Simulation summary

amorphous InGaZnO₄ quenched at 270 K/ps, O atom (bonded to 2 In and 1 Ga at 1.84 to 2.22 Å), melt-quench model no. 6, without defects
functional: HSE06 on r2SCAN geometries
remark: such values missed their lab check; a learned potential made the glass
¹⁷O quadrupolar coupling constant C_Q: 6.27 MHz

a-InZnO (In:Zn = 1:1), O atom (bonded to 3 In; to 4 In without the defect; 3.57 Å from the defect) at interstitial H (charge +1; as a hydroxyl; nearest metals In at 2.6 Å, In at 2.6 Å, In at 2.7 Å, In at 2.8 Å and In at 2.8 Å)
functional: HSE06 on r2SCAN geometries
remark: such values missed their lab check; a learned potential made the glass; includes a lasting rearrangement of the glass
¹⁷O quadrupolar coupling constant C_Q: 5.32 MHz

a-InGaO (In:Ga = 1:1), O atom (bonded to 3 In at 2.00 to 2.13 Å), melt-quench model no. 4, without defects
functional: DFT (r2SCAN)
remark: such values missed their lab check; a learned potential made the glass
¹⁷O quadrupolar coupling constant C_Q: 4.16 MHz
quadrupolar asymmetry: 0.35

a-InGaO (In:Ga = 1:2), O atom (bonded to 2 In and 1 Ga at 1.88 to 2.33 Å), melt-quench model no. 2, without defects
functional: r2SCAN with semicore states
remark: such values missed their lab check; a learned potential made the glass; the sign means little, as η is near 1
¹⁷O quadrupolar coupling constant C_Q: 4.85 MHz

amorphous multicomponent oxide with In, Ga and Zn cations in a mole ratio of 4:2:3, O atom (bonded to 1 In, 1 Ga and 2 Zn; 2.91 Å from the defect) at an O vacancy (charge 0; the missing O was bonded to 1 In, 1 Ga and 1 Zn; nearest metals Ga at 1.6 Å, Zn at 1.7 Å, In at 2.3 Å, In at 3.0 Å and Zn at 3.1 Å)
functional: LAK on r2SCAN geometries
remark: such values missed their lab check; a learned potential made the glass
¹⁷O quadrupolar coupling constant C_Q: 1.22 MHz

a-GaZnO (Ga:Zn = 5:1), O atom (bonded to 4 Ga; 3.10 Å from the defect) at interstitial H (charge +1; as a hydroxyl; nearest metals Ga at 2.3 Å, Ga at 2.4 Å, Zn at 2.4 Å, Ga at 2.7 Å and Ga at 2.8 Å)
functional: LAK on r2SCAN geometries
remark: such values missed their lab check; a learned potential made the glass
¹⁷O quadrupolar coupling constant C_Q: 2.48 MHz

amorphous multicomponent oxide with In, Ga and Zn cations in a mole ratio of 2:1:1, O atom (bonded to 2 Ga and 2 Zn; 3.14 Å from the defect) at an O vacancy holding one H (charge +1; as H on metal; the missing O was bonded to 2 Ga and 1 Zn; nearest metals Ga at 1.8 Å, Zn at 1.9 Å, Ga at 2.6 Å, Ga at 2.7 Å and Ga at 3.7 Å)
functional: LAK on r2SCAN geometries
remark: such values missed their lab check; a learned potential made the glass
¹⁷O quadrupolar coupling constant C_Q: -3.16 MHz

amorphous multicomponent oxide with In, Ga and Zn cations in a mole ratio of 1:1:2, O atom (bonded to 1 Ga and 2 Zn; 3.18 Å from the defect) at an O vacancy (charge 0; the missing O was bonded to 1 In, 1 Ga and 2 Zn; nearest metals Zn at 1.6 Å, In at 1.9 Å, Zn at 2.3 Å, Ga at 2.5 Å and Zn at 3.2 Å)
functional: LAK on r2SCAN geometries
remark: such values missed their lab check; a learned potential made the glass; it may ionize in a larger cell; includes a lasting rearrangement of the glass
¹⁷O quadrupolar coupling constant C_Q: 5.58 MHz